DFT results

Crystal, Symmetry, Case, Functional, Remark, Result
FeRh9Ir2, P4/mmm, -, r²SCAN + spin-orbit coupling, -, iron orbital moment m_orb for S ∥ a 0.055 Bohr magnetons; Fe orbital moment for magnetization along the b axis 0.057 Bohr magnetons
Au2 Cu3, C2/m, 197Au Mössbauer spectrum, r2SCAN, -, quadrupolar splitting for Au -0.36 mm/s; EFG tensor eigenvalue Vzz for Au -3.28 ×10²¹ V/m²; asymmetry parameter of the electric field gradient at Au 0.37
Cl8 Fe2 Os1, P1̄, -, HSE06, -, computed band-gap energy 1.31 eV
Bi1 Br2 Cl1, C2/m, -, r²SCAN+rVV10, -, mean vibrational wavenumber of the Bi sublattice 80 1/cm; mean vibrational wavenumber of the Br sublattice 93 1/cm; mean vibrational wavenumber of the Cl sublattice 142 1/cm
As4 Be1 Ge2 Zn1, I4̄, arsenic vacancy, HSE06, -, trap level Et − Ev (+1/0) 0.20 eV; trap depth Ec − Et (+1/0) 1.11 eV; trap level Et − Ev (0/-1) 0.50 eV; trap depth Ec − Et (0/-1) 0.80 eV
SrWO₄(001) on a BiOF(001) substrate, -, -, r²SCAN+rVV10 with HSE06 band edges, this method missed its lab check, CBO (SrWO₄ − BiOF) 1.46 eV
Au6 Ca2 Ge1, P3̄m1, 197Au Mössbauer spectrum, r2SCAN, -, quadrupolar splitting for Au -1.17 mm/s; EFG tensor eigenvalue Vzz for Au -11.0 ×10²¹ V/m²; asymmetry parameter of the electric field gradient at Au 0.23
Fe1 In2 Sc1, Cmcm, -, r²SCAN + spin-orbit coupling, -, Sc orbital magnetic moment (spin quantization axis along c) -0.007 Bohr magnetons; Sc orbital moment for magnetization along the b axis -0.015 Bohr magnetons
Fe2Sn(PO4)3, R-3c, -, r²SCAN + spin-orbit coupling, -, magnetic anisotropy constant K -0.048 MJ/m³; magneto-crystalline anisotropy energy E_MCA -0.034 meV per magnetic atom
triclinic La₂W₂O₉, -, "niobium-for-tungsten substitution, Wyckoff 2i, x = 0.34, y = 0.35, z = 0.8, growth conditions giving the defect its lowest formation energy", r²SCAN with HSE06 band edges, -, ΔEf(q = 0) with the Fermi energy at the VBM 1.82 eV; ΔEf(q = -1) with the Fermi energy at the VBM 2.89 eV
Ba3In2O6, I4/mmm, "interstitial Ba, in the growth that favours it most", r²SCAN with HSE06 band edges, further charges may be stable, ΔEf(q = +2) with the Fermi energy at the VBM -1.16 eV; ΔEf(q = +1) with the Fermi energy at the VBM 0.90 eV; ΔEf(q = 0) with the Fermi energy at the VBM 2.98 eV
Cu₃Au(100)/ZnAs(100) interface, -, -, r²SCAN+rVV10 with HSE06 band edges, this method failed a lab check: a barrier's change between two metals on one substrate, n-type barrier height 0.74 eV; p-type barrier height 0.17 eV
Co1 Ga2 Sm1, Cmmm, -, r2SCAN, -, highest magnon speed 170 km/s
Co2 Pd5 Pt5, C2/m, -, r²SCAN + spin-orbit coupling, -, magnetic anisotropy constant K 0.12 MJ/m³; magneto-crystalline anisotropy energy E_MCA 0.066 meV per magnetic atom
Zr5Fe2Pt, I4/mcm, -, r2SCAN, -, EFG tensor eigenvalue Vzz for Pt 3.82 ×10²¹ V/m²; asymmetry parameter of the electric field gradient at Pt 0.00
Hg1 I3 Li1 Sn1, P2₁/m, -, r²SCAN+rVV10, -, size of the Hg NMR quadrupolar coupling CQ 14.5 MHz; highest NQR transition frequency for Hg 7.78 MHz